Formula; Case; Theory; Remark; Thermodynamic transition level ε(+2/0) relative to the valence band maximum of amorphous HfO₂ [eV]
V_O with 2 added H near the a-HfO₂/a-SiO₂ interface; distance from interface 1 into the amorphous SiO₂: 0.8 Å; r2SCAN; "one site in one model; the same calculation in HSE06 missed its lab check"; 2.22